Simulation summary

r2SCAN gives the AlCu₃(221) surface (C2/m, #12) a work function Φ of 4.78 eV.

r2SCAN gives the ordered Ba₀.₅Ca₀.₅Hg₂(112̄4) surface (P6/mmm, #191) a work function Φ of 3.02 eV.

Measurements on O2W (P21/c) find a work function of 4.95 eV. r2SCAN predicts that the monoclinic O₂W(111̄) surface (P2₁/c, #14) has a work function Φ of 3.94 eV.

r2SCAN+rVV10 predicts that the (0001) surface of CsCu3Se3 (P63/mcm) has a work function Φ of 3.45 eV.

r2SCAN gives the PdZn₃(111) surface (I4/mmm, #139) a work function Φ of 4.53 eV.

r2SCAN predicts that the Ca₅Ge₂Sn₂Te₃(111) surface (P4/mmm, #123) has a work function Φ of 3.49 eV.

r2SCAN predicts that the (31-2) surface of ZrTi3N3 (C2/m) has a work function Φ of 3.01 eV.

r2SCAN gives the C₃Ce₃Mn(111) surface (Cmcm, #63) a work function Φ of 2.20 eV.

r2SCAN gives the Ca₃N₇Ti₄(102̄) surface (C2/m, #12) a work function Φ of 2.08 eV.

r2SCAN predicts that the (110) surface of BiRu2O7 (I212121) has a work function Φ of 6.32 eV.

r2SCAN gives the CuAu-type InMg(101) surface a work function Φ of 3.81 eV.

r2SCAN gives the C₃Mo₂Ta₂(201) surface (C2/m, #12) a work function Φ of 3.98 eV.